formula & symmetry & case & functional & remark & result \\
\hline
InIrRh$_{6}$ & P4/mmm & uniaxial strain ε = -1.5% along [001] & r2SCAN & - & reflectance R at λ = 589 nm 77.08 %; real refractive index (589 nm) 2.499; Im(ñ) at 589 nm 5.600; real refractive index (193 nm) 0.963; Im(ñ) at 193 nm 1.925 \\
Cu$_{3}$Mo$_{2}$ & P4/nmm & - & PBEsol & doubtful & reflectance R at λ = 589 nm 58.07 %; real refractive index (589 nm) 3.108; Im(ñ) at 589 nm 3.575; Im(ñ) at 193 nm 2.349 \\
CuGaSe$_{4}$Zn$_{2}$ & Amm2 & - & r2SCAN & - & reflectance R at λ = 589 nm 24.22 %; real refractive index (589 nm) 2.869; Im(ñ) at 589 nm 0.416; real refractive index (193 nm) 2.356; Im(ñ) at 193 nm 2.218 \\
ordered Sn$_{0.25}$Ge$_{0.75}$S & Pmmm & - & PBEsol & - & reflectance R at λ = 589 nm 63.25 %; real refractive index (589 nm) 5.122; Im(ñ) at 589 nm 4.275; real refractive index (193 nm) 1.063; Im(ñ) at 193 nm 1.805 \\
Y4LuP5 & I4/m, tetragonal & +3% (001) biaxial strain & PBEsol & - & reflectance R at λ = 589 nm 38.10 %; real refractive index (589 nm) 3.219; Im(ñ) at 589 nm 1.733; real refractive index (193 nm) 1.672; Im(ñ) at 193 nm 2.280 \\
Ag$_{3}$Nb & P4/nmm & uniaxial strain ε = -1.5% along [001] & WC & - & reflectance R at λ = 589 nm 68.27 %; real refractive index (589 nm) 2.055; Im(ñ) at 589 nm 4.072; real refractive index (193 nm) 0.971; Im(ñ) at 193 nm 1.687 \\
Cd2Sn2STe3 & P4/mmm & - & PBEsol & - & reflectance R at λ = 589 nm 55.01 %; real refractive index (589 nm) 3.818; Im(ñ) at 589 nm 3.276; real refractive index (193 nm) 1.401; Im(ñ) at 193 nm 1.943 \\
CuGeZr & P4/nmm & - & PBEsol & - & reflectance R at λ = 589 nm 49.85 %; real refractive index (589 nm) 3.660; Im(ñ) at 589 nm 2.735; real refractive index (193 nm) 2.019; Im(ñ) at 193 nm 2.537 \\
CrTa$_{3}$Zr$_{2}$ & R$\bar{3}$m & uniaxial strain ε = -1.2% along [1$\bar{1}$00] & WC & - & reflectance R at λ = 589 nm 62.33 %; real refractive index (589 nm) 3.999; Im(ñ) at 589 nm 4.181; real refractive index (193 nm) 1.293; Im(ñ) at 193 nm 2.673 \\
Mn2FePtPd2 & P4mm & - & PBEsol & not the ground state & reflectance R at λ = 589 nm 54.90 %; Im(ñ) at 589 nm 3.237; real refractive index (193 nm) 1.054; Im(ñ) at 193 nm 1.774 \\
Cd$_{2}$MgSe$_{4}$Sn & Imm2 & - & r2SCAN+rVV10 & - & reflectance R at λ = 589 nm 32.09 %; real refractive index (589 nm) 3.382; Im(ñ) at 589 nm 0.847; real refractive index (193 nm) 1.658; Im(ñ) at 193 nm 1.812 \\
AgHf$_{3}$Mn$_{2}$ & P4/mmm & at p = 10 GPa & r2SCAN & - & reflectance R at λ = 589 nm 49.66 %; real refractive index (589 nm) 3.724; Im(ñ) at 589 nm 2.697; real refractive index (193 nm) 1.763; Im(ñ) at 193 nm 2.426 \\